r²SCAN (our DFT code, mesh ang: 48) predicts that a Σ5(100) twist grain boundary in Co with F at interstitial site 3, substitutional N at the open site and substitutional B at the compressed site has a grain boundary segregation energy per defect of -1.32 eV.
CCSD(T) at the basis limit predicts that the AlF + H<sub>3</sub>Si–SiH<sub>3</sub> insertion reaction has an energy barrier of the insertion reaction of 150.01 kJ/mol, a ΔE of reaction of -52.33 kJ/mol and a singlet-to-triplet excitation energy of the inserting species of 321.59 kJ/mol.
r²SCAN (our DFT code, on VASP's structure, cutoff ev: 520) predicts that the Se-on-Ge substitution with 2 Ni and 3 Ge neighbours in the film of the a-Ni<sub>0.50</sub>Ge<sub>0.50</sub>-on-Ge contact (site 2, sample 3) has a ΔE<sub>seg</sub> (bulk reference) of -1.59 eV and an electron barrier height shift of -0.131 eV.
DFT (r2SCAN) predicts that a-Ni<sub>0.50</sub>Si<sub>0.50</sub>/Si interface model 4 with B_Si in plane 3 (site 1, 4 Si in the first shell) has an excess volume introduced by the dopant of -11.5 Å³, a residual energy E<sub>res</sub> after removing the dopant of 0.00040 eV and a residual volume change after dopant removal (absolute value) of 0.15 Å³.
the mean of r²SCAN and BEEF-vdW gives the O-covered Cu–Ir–Cu(111) surface under a strain of +2% (remark: a layer is far from its own lattice) an adsorption energy of atomic oxygen at 1/4 monolayer coverage of -2.03 eV, an incremental adsorption energy of O from 1/4 to 1/2 ML coverage of -0.37 eV and a swap energy of the two topmost layers of the oxygen-covered surface of 0.061 eV/atom.
r²SCAN (VASP, unrelaxed, k points: 4) predicts that the P-on-Si substitution with 4 Co and 2 Si neighbours in the film of the a-Co<sub>0.50</sub>Si<sub>0.50</sub>-on-Si contact (site 2, sample 1) has a ΔE<sub>seg</sub> (bulk reference) of -0.13 eV and an electron barrier height shift of -0.04 eV.
r²SCAN (VASP, on a learned potential's structure) gives boron migrating across linkage 20 (Si²⁺-O-Si⁴⁺, bond angle of 149 degrees) at the interface between Si(001) and SiO<sub>2</sub> (model B, system charge +1) an E<sub>m</sub> of 0.8 eV.
MP2 (PySCF, basis: jun-cc-pV(Q+d)Z) gives the BCl + H<sub>3</sub>C–GeH<sub>3</sub> insertion reaction a singlet-to-triplet excitation energy of the inserting species of 219.90 kJ/mol.
DFT (r2SCAN) gives Sb for Si in plane 4 (site 1, with 4 Si as neighbours) at a contact of amorphous Ti0.50Si0.50 on Si, sample 14 an excess volume introduced by the dopant of 9.13 Å³, a residual energy E<sub>res</sub> after removing the dopant of -1e-05 eV and a residual volume change after dopant removal (absolute value) of 0.19 Å³.
HSE06+SOC predicts that a-Ti<sub>0.33</sub>Si<sub>0.67</sub>/Si interface model 2 with Al_Si in plane 2 (site 1, 4 Si in the first shell) has a ΔE<sub>seg</sub> (bulk reference) of -0.45 eV and an electron barrier height shift of 0.152 eV.
HSE06 (CP2K, on relaxed structures) predicts that As hopping along Si²⁺-O-Si⁴⁺ at a rough Si(001)/SiO2 interface (across 15: Si-O-Si 142°) has a defect formation energy relative to the atom in c-Si of 1.52 eV.
CCSD(T) at the basis limit predicts that the insertion of Si(NH2)(SiH3) into H3Si-F has an energy barrier of the insertion reaction of 41.29 kJ/mol and a ΔE of reaction of -165.88 kJ/mol.
HSE06+SOC predicts that Sb_Si at the a-Ti<sub>0.50</sub>(Si,Ge)0.50/Si<sub>0.5</sub>Ge<sub>0.5</sub> contact (sample 7, plane 3, site 1, neighbours: 3 Ge, 1 Si) has a ΔE<sub>seg</sub> (bulk reference) of -0.58 eV and an electron barrier height shift of -0.970 eV.
DFT (r2SCAN) gives the As-on-Si substitution with 3 Y and 3 Si neighbours in the film of the a-Y<sub>0.33</sub>Si<sub>0.67</sub>-on-Si contact (site 3, sample 4) an excess volume introduced by the dopant of 7.02 Å³, a residual energy E<sub>res</sub> after removing the dopant of 0.00074 eV and a residual volume change after dopant removal (absolute value) of 0.32 Å³.
DFT (r2SCAN) predicts that the arsenic impurity occupying germanium site 3 in plane 3, surrounded by 3 Ge and 1 Si, at an amorphous Ti<sub>0.33</sub>(Si,Ge)0.67 contact on Si<sub>0.5</sub>Ge<sub>0.5</sub> (sample 3) has an excess volume introduced by the dopant of 0.135 Å³, a residual energy E<sub>res</sub> after removing the dopant of 0.00074 eV and a residual volume change after dopant removal (absolute value) of 0.23 Å³.
r²SCAN (VASP, relaxed, force limit: 0.03) predicts that C migrating along the Si⁰–Si³⁺–O path at the Si(110)/SiO<sub>2</sub> interface (model A, entry 62, Si–Si distance 2.34 Å, Si–O–Si angle 150°) under -3.5% strain has an E<sub>m</sub> of 3.80 eV.
hybrid DFT (HSE06) predicts that the Ge(Si3+ site)-O-Si3+ migration pathway of fluorine in Si(110)/SiO<sub>2</sub> interface structure D (system charge -1, across #13, Si-O-Si = 137 deg) has a formation energy ΔE<sub>f</sub> w.r.t. the atom in c-Si and a host carrying the same net charge of -1.93 eV and an E<sub>m</sub> of 1.80 eV.
CCSD(T) at the basis limit predicts that the SiH(OH) + H<sub>3</sub>CH<sub>2</sub>Si–SH insertion reaction has an energy barrier of the insertion reaction of 11.42 kJ/mol and a ΔE of reaction of -180.64 kJ/mol.
r²SCAN (VASP, on a learned potential's structure, cutoff ev: 450, mesh ang: 32, semicore: True) predicts that a (20-21) Ru GB with C solute occupying the substitutional site with more free volume has a grain boundary segregation energy per defect of 1.21 eV and a grain boundary energy of 1.84 J/m².
r²SCAN (VASP, relaxed, k points: 4, spin orbit: False) gives a-Ti<sub>0.33</sub>Si<sub>0.67</sub>/Si interface model 2 with In_Si in plane 3 (site 4, 4 Si in the first shell) a ΔE<sub>seg</sub> (bulk reference) of -0.87 eV, an electron barrier height shift of 0.295 eV and an excess volume introduced by the dopant of 4.04 Å³.
r²SCAN (VASP, hop ceiling: 3, runs: 32) predicts that O/Ti(0001) (33.4 L O<sub>2</sub> at 450 K) has a differential adsorption energy ΔE<sub>diff</sub> of the last O adatoms of -6.09 eV and an average adsorption energy E<sub>ads</sub> per oxygen adatom of -6.20 eV.
LDA (CP2K, on a learned potential's structure, grid ry: 600, mesh ang: 28, transmission mesh ang: 130) predicts that a Σ27(115) grain boundary in Cu with S at interstitial site 1 has an area-specific resistance (ASR) of 0.608 fΩ m².
r²SCAN (our DFT code, unrelaxed) gives a-Ti<sub>0.33</sub>Si<sub>0.67</sub>/Si interface model 3 with P_Si in plane 1 (site 1, 4 Si in the first shell) a ΔE<sub>seg</sub> (bulk reference) of -0.41 eV and an electron barrier height shift of -0.381 eV.
r²SCAN (VASP, relaxed, cutoff ev: 450, datasets: semicore) gives Ga substituting for Si in atomic layer 2 of the interface between amorphous Ti<sub>0.50</sub>Si<sub>0.50</sub> and Si (site 4, coordinated by 2 Ti and 4 Si, sample 9) a ΔE<sub>seg</sub> (bulk reference) of -1.42 eV, an electron barrier height shift of 0.089 eV and an excess volume introduced by the dopant of -0.838 Å³.